Computed values

The initial uptake of WCl5 with no inhibitor on (100) face of Cu2O with 5.6 bridging OH groups per square nanometer, as a model of natively oxidized copper, against amorphous SiO2 with 4.1 OH groups per square nanometer (precursor supplied at 10 Pa) was studied in transition-state theory on rev-vdW-DF2//r2SCAN+rVV10 (no better than guessing on published processes) (remark: this method missed its lab check on sticking probabilities; first steps on ideal surfaces, not a film's selectivity; one patch of a glass that a learned potential made; the slab has a lower form; this approach missed its lab check on selectivity), where its log10 of the uptake rate on oxidised Cu over that on SiO2 (250 °C) equals 1.3, its log10 of the uptake rate on oxidised Cu over that on SiO2 (400 °C) equals 2.0 and its log10 of the uptake rate on oxidised Cu over that on SiO2 (550 °C) equals 2.3.